r2SCAN+rVV10 gives Ba2IrO3 (space group Immm) a density of states within about 0.2 eV of the Fermi level of 0.265 states/eV per atom.

LDA gives a thin film exposing the (110) face of BaCd (thickness ~9 Å, Ca replacing the outermost Ba atoms) a density of states within about 0.2 eV of the Fermi level of 0.855 states/eV per atom.